Computed values

Compound, Symmetry, Case, Theory, Remark, Result
Au4Ag5, I4/mmm, -, r²SCAN, -, mean atomic volume 17 Å³ per atom
ordered Sn0.5Ge0.4375Si0.0625, P3m1, -, LDA, -, "near-Fermi-level density of states (DOS, window half-width ≈ 0.4 eV) 0.134 states/eV per atom"
Sc2In2GaN5, R-3m, -, PBEsol0, -, single-crystal elastic constant C33 432.1 GPa; single-crystal elastic constant C44 101.3 GPa; Poisson's ratio from the Hill-averaged bulk and shear moduli 0.279; polycrystalline longitudinal sound velocity 7.435 km/s; polycrystalline transverse sound velocity 4.115 km/s; Debye temperature from elastic constants 611.7 K
Lu4AsTe3, Cmmm, under 0.5 GPa, r²SCAN, -, mean atomic volume 26 Å³ per atom
Mo2WGa3O12, C2/m, -, SevenNet-l3i5 (machine-learned potential), -, Hill-averaged shear modulus GH 75.89 GPa; polycrystalline Young's modulus (Hill) 199.4 GPa; Poisson's ratio from the Hill-averaged bulk and shear moduli 0.314; polycrystalline longitudinal sound velocity 6.590 km/s; polycrystalline transverse sound velocity 3.432 km/s; Debye temperature from elastic constants 512.2 K
In2AlN2As, Cm, -, revTPSS, doubtful: it includes the strain energy of another functional's geometry, ΔHf -0.2 eV/atom
Nb6Cr, C2/m, (010)-plane biaxial strain: +2%, PBEsol, -, mean atomic volume 17 Å³ per atom
ScPdSn2, P4/nmm, -, PET-OMat-S (machine-learned potential), -, Hill-averaged shear modulus GH 28.66 GPa; polycrystalline Young's modulus (Hill) 75.77 GPa; single-crystal elastic constant C11 101.0 GPa; single-crystal elastic constant C12 60.01 GPa; single-crystal elastic constant C13 49.63 GPa; single-crystal elastic constant C33 117.3 GPa
C8H12, C2/c, under 6 GPa, rVV10, -, theoretical E_gap 5.7 eV
V8N, P4_2/mnm, -, optB88-vdW, -, "near-Fermi-level density of states (DOS, window half-width ≈ 0.4 eV) 1.053 states/eV per atom"
ordered Hf0.75Zr0.25PdGe, Pm, (001)-plane biaxial strain: +1%, PBE0, -, E_strain 3.116 meV/atom; average in-plane stress (σxx + σyy)/2 (tensile > 0) 2.897 GPa
BeZn3Se4, P-43m, uniaxial strain ε = +3% along [001], r²SCAN, -, "reciprocal of the direction-averaged inverse hole effective mass 0.354 m₀; E_strain 3.762 meV/atom; uniaxial stress (+ tensile, − compressive) 1.950 GPa"
Ti3Re8Al, P3m1, (0001)-plane biaxial strain: -1.5%, PBEsol, -, E_strain 9.800 meV/atom; average in-plane stress (σxx + σyy)/2 (tensile > 0) -6.701 GPa
YBrClI, P-1, uniaxial strain ε = +0.5% along [010], r2SCAN+D3(BJ), -, "reciprocal of the direction-averaged inverse hole effective mass 3.597 m₀; E_strain 0.122 meV/atom; uniaxial stress (+ tensile, − compressive) 0.254 GPa"
Cs2MgPb, Cmcm, -, PBEsol, -, mean atomic volume 47 Å³ per atom
CaHfPb2O6, F-43m, -, r²SCAN, -, theoretical E_gap 3.2 eV
Fe3PdPtNi7, Pmmm, -, HSE12s, doubtful: the cell isn't fully relaxed, net magnetization 1.5 μB per atom
ZrVPd2Si4, Pmmm, -, WC, -, "near-Fermi-level density of states (DOS, window half-width ≈ 0.2 eV) 0.534 states/eV per atom"
CoNi3Cu2, P3m1, -, PBEsol+DMFT, -, long-time d-shell moment in the paramagnet (maximum over sites) 0.982 Bohr magnetons; largest instantaneous d-shell magnetic moment 1.666 Bohr magnetons; quasiparticle mass enhancement 2.237
AgInSb, I4mm, -, MACE-MPA-0 (machine-learned potential), without LO-TO splitting, highest-frequency Γ mode without LO–TO splitting 92 cm^-1
HfMn2As2, I4/mmm, (110)-plane biaxial strain: +1%, r²SCAN, -, lattice strain perpendicular to the (110) planes -1.164 %
ordered ScTiP0.5Sb0.5, I4mm, -, vdW-DF3-opt2, doubtful: it includes the strain energy of another functional's geometry, ΔHf -0.9 eV/atom
Ca2Pt2In, C2/c, (100)-plane biaxial strain: +1%, HSE06, -, theoretical E_gap 0.0 eV
LaSF, P4/nmm, -, PBEsol, doubtful, εs 17
SrCaNI, R-3m, -, DD-PBE0, -, theoretical lowest direct band-gap energy E_dir 3.362 eV
Li2ZnBr2I2, P1, -, PBEsol, -, electron effective mass 0.36 m₀
Ag2CuSiSe4, I-42m, -, PBEsol, -, lowest Γ-point phonon frequency excluding acoustic modes (imaginary reported as negative) 31.64 cm^-1
TaNb6WC4, P3m1, under 2 GPa, HSE06, -, "near-Fermi-level density of states (DOS, window half-width ≈ 0.4 eV) 0.281 states/eV per atom"
TaMo2S4, C2/m, -, PBEsol, -, ΔHf -0.9 eV/atom
Ga2CuGeO5, P3m1, -, rev-vdW-DF2, "doubtful: the cells may be in different spin or electronic states, so their differences needn't come from the stated change", "near-Fermi-level density of states (DOS, window half-width ≈ 0.2 eV) 0.428 states/eV per atom"
LiIrPb2O6, R3, -, HSE06, without LO-TO splitting, highest-frequency Γ mode without LO–TO splitting 559 cm^-1
BaSrSbCl, R3m, -, HSE06, -, D_calc 4.173 g/cm³; average nearest-neighbor distance 3.324 Å; unit cell dimension a 4.872 Å; cell length c 22.19 Å; ⟨d⟩ from the Cl site to its 6 NNs 3.420 Å